compound  symmetry  theory  remark  enthalpy of mixing ΔH_mix from the P4/nmm end members ScTiSi and ScTiGe [meV/atom]
Sc4Ti4SiGe3  I4mm  WC  doubtful: it includes the strain energy of another functional's geometry  -0.253